When a neutral Ga-on-Hf antisite defect in Hf3Co2Ga4 (P3) (27-atom cell) is calculated with r2SCAN meta-GGA, the mean density of states in a window of roughly ±0.4 eV centred on EF is 0.483 states/eV per atom.

When a neutral Sn-on-Au antisite defect (site 3 of 4) in Au9Ag2Sn (P4/mmm) (24-atom cell, from the pure elements) is calculated with DFT (PBEsol) (remark: doubtful), the E_f is -0.33 eV.